Calculated properties

Compound	Case	Functional	Remark	Result
silicon (001)-2x1 passivated with hydrogen except at the sites involved	reaction GeCl3* + H* → GeCl2* + HCl(g) (elimination from an adsorbed fragment; the group's Cl leaves with the other site's H) at the two atoms of one dimer (Si-GeCl3 and Si-H), lateral cell size 2.36 nm²	r²SCAN+rVV10	its k-points omit Γ, so the gap may be too wide; the path's product lies well above the lowest	energy of the slab's highest occupied state with respect to vacuum after reaction and desorption of any gaseous byproduct -5.14 eV; E_LUMO of the reacted slab vs. vacuum (any gas-phase product removed) -4.43 eV
bare α-Al2O3(1-102)	etch step CH2F2(g) → CH2F (on 1 Al and 1 O) + F (on 1 Al) (CH2F2 breaking its C-F bond), 1.22 nm² cell	r²SCAN+rVV10	-	E_HOMO (slab, before reaction, vs. vacuum) -6.57 eV; lowest unoccupied level of the slab relative to the vacuum level before reaction -1.81 eV; change in surface-normal dipole per cell at the TS vs. the pre-reaction surface (outward positive) 0.10 e Å
α-cristobalite SiO2(101) with 4.9 single silanols per nm²	reaction O-H* + SiH3(NEt2) → O-SiH3* + HNEt2 (first ligand exchange), 1.63 nm² cell	r²SCAN+rVV10	-	pre-reaction HOMO level of the slab relative to E_vac -8.31 eV; slab LUMO energy relative to vacuum before the reaction step -1.59 eV; out-of-plane dipole moment change per cell from the starting surface to the transition state (outward positive) 0.77 e Å
pristine wurtzite ZnO(10-10)	etch step *Zn + *OH + HBr(g) → *Zn-Br + H2O(g) (HBr turning OH into H2O; once the site has reacted with 1 HBr), 1.34 nm² slab model	r²SCAN+rVV10	-	E_HOMO (slab, before reaction, vs. vacuum) -6.03 eV; lowest unoccupied level of the slab relative to the vacuum level before reaction -4.77 eV; E_HOMO − E_vac of the slab (after the step, any gaseous product desorbed) -6.18 eV; E_LUMO − E_vac of the slab (after the step, any gaseous product desorbed) -4.91 eV
bare β-Si3N4(0001)	reaction ZrCl4 → ZrCl3* + Cl* (dissociative adsorption), lateral cell size 1.50 nm²	r²SCAN+rVV10	-	pre-reaction HOMO level of the slab relative to E_vac -6.21 eV; slab LUMO energy relative to vacuum before the reaction step -3.34 eV
clean GaSb(110) surface	etch step CH3F(g) → CH3 (on 1 Sb) + F (on 1 Ga) (CH3F breaking its C-F bond), 1.58 nm² slab model	r²SCAN+rVV10	its k-points omit Γ, so the gap may be too wide	E_HOMO (slab, before reaction, vs. vacuum) -5.12 eV; lowest unoccupied level of the slab relative to the vacuum level before reaction -3.79 eV
(10-10)-oriented GaN with one Ga–NH2 bond per surface Ga and one N–H bond per surface N	etch step *NH + HBr(g) → Br (held as an anion, near the surface but with no covalent bond to it) + *NH-H (HBr splitting its H-Br bond), 0.99 nm² slab model	r²SCAN+rVV10	-	E_HOMO (slab, before reaction, vs. vacuum) -5.09 eV; lowest unoccupied level of the slab relative to the vacuum level before reaction -2.53 eV; change in outward dipole moment per cell from the initial surface to the adsorbed products -0.85 e Å
Ge(111), with one H on each top Ge atom	etch step (*Ge)GeH2F → *GeH + GeHF(g) (GeHF leaving), 1.25 nm² cell	r²SCAN+rVV10	its k-points omit Γ, so the gap may be too wide	E_HOMO (slab, before reaction, vs. vacuum) -4.82 eV; lowest unoccupied level of the slab relative to the vacuum level before reaction -3.33 eV; E_HOMO − E_vac of the slab (after the step, any gaseous product desorbed) -4.69 eV